{"formula": "ruthenium metal", "sg": "#194", "case": "ordered alloy with silicon at a site fraction x = 1/16 on the ruthenium sublattice, neutral Ru₁₅Si supercell, space group P-6m2, uniaxial tension along [0001], all other stress components relaxed", "xc": "DFT (r2SCAN)", "remark": "run without spin, though a magnetic state lies lower at the highest stress", "transverse strain along [2-1-10] at 11.2% tensile strain [%]": -2.2, "transverse strain along [2-1-10] at 12.5% tensile strain [%]": -2.4, "transverse strain along [2-1-10] at 15% tensile strain [%]": -2.9}
{"formula": "silicon", "sg": "#227", "case": "F interstitial at the perfect screw dislocation, Burgers vector 1/2⟨110⟩, line along ⟨110⟩, core structure: glide set, reconstructed with a double period, one defect per 15.4 Å of line", "xc": "HSE06 on r²SCAN geometries", "remark": "the same calculation in r2SCAN missed its lab check", "dislocation binding energy for a Fermi level 0.22 eV above the valence band maximum, positive if attractive [eV]": 1.26, "dislocation binding energy for a Fermi level 0.95 eV above the valence band maximum, positive if attractive [eV]": 1.29}